At the PBEsol with spin–orbit coupling + Landauer transport level, Mo at the Σ5 (310)[001] symmetric tilt boundary in body-centred cubic W (substituting for W, 1.26 solute atoms per nm²) (remark: the same calculation in r2SCAN missed its lab check on pure metals' clean boundaries; may not be converged) shows a specific resistance added to the clean boundary's of -0.020 fΩ m², a specific resistance of 1.22 fΩ m², a mean electron reflection probability of 49.5 % and a Landauer conductance per area of 0.4070 ×10¹⁵ S/m².